Computed values

K2UTiSe4 (P2/m) | r2SCAN+rVV10 | depth of the other spin channel's band edge below the valence band maximum 1.59 eV | energy of the other spin channel's band edge above the conduction band minimum 0.48 eV
(NH4)2VOF4 (Pna21) | r2SCAN+U+rVV10 | depth of the other spin channel's band edge below the valence band maximum 2.47 eV | energy of the other spin channel's band edge above the conduction band minimum 0.75 eV
SrCrP$_{2}$O$_{8}$ (C2/m) | r2SCAN+U | depth of the other spin channel's band edge below the valence band maximum 0.35 eV | energy of the other spin channel's band edge above the conduction band minimum 2.31 eV
KMnGa$_{2}$(PO$_{4}$)$_{3}$·2H$_{2}$O (C2/c) | r2SCAN+U | depth of the other spin channel's band edge below the valence band maximum 1.44 eV | energy of the other spin channel's band edge above the conduction band minimum 0.11 eV